Computed values

According to a learned potential, harmonic, on a structure that the potential relaxed and DFT didn't, TiSnF₆ (P1, no. 1) has a zero-point energy by a learned potential of 51.3 meV per atom.

According to a learned potential, harmonic, on a structure that the potential relaxed and DFT didn't, ZnO₃H₄ (P1, no. 1) has a zero-point energy by a learned potential of 193.8 meV per atom.